{"formula": "monoclinic CuCdGaS3", "sg": "Cm, No. 8", "xc": "r²SCAN0", "theoretical E_gap [eV]": 2.32}
{"formula": "CdZn3Se2Te2", "sg": "Pm", "case": "-3.6% biaxial strain in the (010) plane", "xc": "DD-r²SCANH", "theoretical E_gap [eV]": 1.77}